First-principles data

Calculations on ZnCdSe2 (P-4m2, tetragonal) (ε_[001] = -3%, uniaxial) with PBEsol yield an elastic constant C33 of 72.39 GPa, an elastic constant C44 of 28.54 GPa, an E_strained − E_unstrained of 2.563 meV/atom, a polycrystalline Poisson's ratio ν (Hill average) of 0.349, a polycrystalline longitudinal elastic wave velocity v_l of 3.951 km/s and a polycrystalline transverse sound velocity of 1.902 km/s.
With PBEsol, we obtain for wurtzite MgS (P63mc) an elastic constant C33 of 77.27 GPa, an elastic constant C44 of 17.62 GPa, a polycrystalline Poisson's ratio ν (Hill average) of 0.362, a polycrystalline longitudinal elastic wave velocity v_l of 6.269 km/s, a polycrystalline transverse sound velocity of 2.917 km/s and a Θ_D (elastic) of 346.3 K.